DFT results

| crystal | symmetry | case | experiment | method | remark | result |
|---|---|---|---|---|---|---|
| Ba(OH)Cl | P6<sub>3</sub>mc, #186 | - | BaCl2Ba(OH)2 (phase not stated): formation enthalpy -1824.4 kJ/mol (298 K) | r2SCAN+rVV10 | - | formation energy -2.4 eV/atom |
| Na<sub>2</sub>TaNbO<sub>6</sub> | R3, #146 | - | - | r2SCAN+rVV10 | - | calculated density 5.87 g/cc; decomposition energy ΔE<sub>d</sub> (compound minus competing phases) 4 meV/atom; atomisation energy per atom 6.30 eV/atom |
| La<sub>3</sub>YSb<sub>2</sub> | P-4m2, #115 | - | - | r2SCAN | the magnetic order is undecided | net magnetization 0.0 μB per atom |
| Li<sub>2</sub>CaMg<sub>2</sub>Tl<sub>5</sub> | P4/mmm, #123 | wavelength: 300, thickness: 10 | - | PBEsol | - | CIE b* 14; chroma √(a*² + b*²) 15; solar absorptivity of a planar surface 15 %; T<sub>vis</sub> (daylight, 10 nm thick film) 43 %; spectral width of the hyperbolic region 0.00 eV; polarization-dependent reflectance difference (300 nm) 7 points |
| KTlBi<sub>2</sub>S<sub>4</sub> | P2/m, #10 | - | - | r2SCAN+rVV10 | - | net magnetization 0.0 μB per atom |
| Zr<sub>3</sub>NbFe<sub>8</sub> | R3m, #160 | - | - | r2SCAN, from the Fermi surface | - | directionally averaged Drude plasma energy 3.28 eV |
| RbKBr6 | P2/m | - | - | r2SCAN | - | mean atomic volume 37 A^3/atom |
| Ca<sub>2</sub>YCd<sub>2</sub> | P4/mbm, #127 | - | - | r2SCAN | - | largest atom-resolved magnetic moment 0.24 μB; J<sub>s</sub> 0.07 T; magnitude of the spin polarisation of the Fermi-level density of states 35 %; energetic preference for ferromagnetism over the lowest-lying alternative ordering 5 meV per magnetic atom |
| LuInAl2 | P4/mmm | - | - | PBE | - | calculated density 7.02 g/cc; decomposition energy ΔE<sub>d</sub> (compound minus competing phases) 58 meV/atom; atomisation energy per atom 3.66 eV/atom; D(E<sub>F</sub>) 0.40 per eV per atom |
| Th3SiC | Cmcm | - | - | PET-OMat | - | thermal pressure coefficient at 300 K from a machine-learning potential 1.50 MPa/K |
| LuOI | P4/nmm, #129 | - | - | r2SCAN | - | formation energy -2.9 eV/atom |
| InO(OH) | Pmn2<sub>1</sub>, #31 | - | - | r2SCAN | - | net magnetization 0.0 μB per atom |